Computed values

We ran HSE06 (VASP, on relaxed structures, arrangements: 8, force limit: 0.025, mesh: 1) on Al hopping along Si⁴⁺-O-Si⁴⁺ in amorphous SiO2, model B (across 27: Si-O-Si 137°) and found that its reaction energy ΔE for the diffusion step is -0.01 eV.
We ran r2SCAN (CP2K, relaxed, arrangements: 3) on Si hopping along Si⁰-Si¹⁺-O at a Si(110)/SiO2 interface, model A (entry 9: Si-Si 2.43 Å, Si-O-Si 135°) and found that its reaction energy ΔE for the diffusion step is -0.470 eV.